Computed values

According to r2SCAN+rVV10, the (001) facet of NaZnMoO$_4$(OH) (Pnma) has a surface energy of 0.63 J/m2.
According to r2SCAN meta-GGA, the (111) facet of Mg$_2$CuGa$_4$ (P4/mmm) has a surface energy of 0.71 J/m2.
According to r2SCAN+rVV10, the (100) facet of ordered SiTe$_{0.5}$S$_{1.5}$ (P2$_1$/c) has a surface energy of 0.10 J/m2.
At the r2SCAN meta-GGA level, the (10-11) surface of Rh3Sn2Bi (P-62m) shows a surface energy of 1.24 J/m2.
According to r2SCAN+rVV10, the (131) facet of KTlGa$_2$Te$_3$ (C2/m) has a surface energy of 0.31 J/m2.
At the r2SCAN meta-GGA level, the (001) facet of Cs$_2$Se$_2$S (Pmc2$_1$) shows a surface energy of 0.09 J/m2.
According to r2SCAN+rVV10, the (01$\bar{1}$5) facet of HgInPSe (R3m) (remark: may be polar) has a surface energy of 0.70 J/m2.
At the r2SCAN meta-GGA level, the (01$\bar{1}$1) facet of La$_2$Pd$_{15}$Au$_2$ (R$\bar{3}$m) shows a surface energy of 1.43 J/m2.
At the r2SCAN meta-GGA level, the (102) facet of ordered Ca$_3$Al$_2$Sb$_{3.75}$As$_{0.25}$ (Pm) shows a surface energy of 0.61 J/m2.
According to r2SCAN meta-GGA, the (110) surface of Na2CaCrRe2B9P15 (Cm) (no spin) (remark: may be polar) has a surface energy of 1.82 J/m2.
At the r2SCAN meta-GGA level, the (20$\bar{2}$1) facet of TaC (P6$_3$/mmc) shows a surface energy of 2.53 J/m2. Experimentally, TaC (phase not stated) has a mean surface energy of 1.29 J/m² (1373 K).
According to r2SCAN meta-GGA, the (001) surface of MgCd2ZnSb4 (P21) has a surface energy of 0.34 J/m2.
At the r2SCAN meta-GGA level, the (10-11) surface of Y4Be4Al3Si (P-6m2) shows a surface energy of 1.47 J/m2.
At the r2SCAN meta-GGA level, the (210) facet of half-Heusler NbCoSn (spin polarization neglected) shows a surface energy of 2.47 J/m2.
At the r2SCAN meta-GGA level, the (012) facet of GeSb$_3$O$_6$ (P2$_1$) shows a surface energy of 0.18 J/m2.
At the r2SCAN meta-GGA level, the (10$\bar{1}$1) facet of Co$_4$Sn$_3$Sb$_6$S$_3$ (R$\bar{3}$) (spin polarization neglected) (remark: may be polar) shows a surface energy of 0.81 J/m2.
According to r2SCAN meta-GGA, the (110) facet of Ca$_5$YPbCBiO (Pmmm) has a surface energy of 0.94 J/m2.
According to r2SCAN meta-GGA, the (101) surface of HfTaZnGa4Si (Pmm2) has a surface energy of 1.59 J/m2.
According to r2SCAN meta-GGA, the (11$\bar{1}$) facet of MnAlGe (Imm2) has a surface energy of 0.90 J/m2.
According to r2SCAN meta-GGA, the (0001) facet of Y$_2$Tc$_3$Ru (P6$_3$/mmc) has a surface energy of 1.91 J/m2.
According to r2SCAN meta-GGA, the (001) facet of In$_{16}$O$_{17}$ (I$\bar{4}$m2) has a surface energy of 0.72 J/m2.
At the r2SCAN+rVV10 level, the (210) facet of Tl$_3$AsSe$_3$ (P2$_1$3) shows a surface energy of 0.37 J/m2.
At the r2SCAN meta-GGA level, the (100) facet of PbBi$_4$Nb$_2$O$_{11}$Te (Pmc2$_1$) shows a surface energy of 0.40 J/m2.
According to r2SCAN+rVV10, the (110) facet of TlF (Fm$\bar{3}$m) (remark: perhaps lowered by a distortion) has a surface energy of 0.21 J/m2.
At the r2SCAN meta-GGA level, the (113) surface of Nb2MoTcB6 (Amm2) shows a surface energy of 2.27 J/m2.
At the r2SCAN meta-GGA level, the (211) facet of Rb$_2$WO$_3$(TeO$_3$) (P$\bar{4}$3m) (remark: may be polar) shows a surface energy of 0.65 J/m2.
At the r2SCAN meta-GGA level, the (10$\bar{1}$0) facet of Tl$_3$PO$_4$ (P6$_3$) shows a surface energy of 0.16 J/m2.
According to r2SCAN meta-GGA, the (101) facet of LaAg$_8$Al$_4$ (I4/mmm) has a surface energy of 1.10 J/m2.
According to r2SCAN+rVV10, the (112) surface of Be2GeS4 (I-4) has a surface energy of 0.77 J/m2.
According to r2SCAN meta-GGA, the (221) facet of NiHg (Pm$\bar{3}$m) (spin polarization neglected) has a surface energy of 1.12 J/m2.
According to r2SCAN+rVV10, the (123) surface of Ag2ZnGeTe4 (I-4) (remark: may be polar) has a surface energy of 0.49 J/m2.
According to r2SCAN meta-GGA, the (211) facet of BaPbTiNbO$_6$ (F$\bar{4}$3m) has a surface energy of 1.16 J/m2.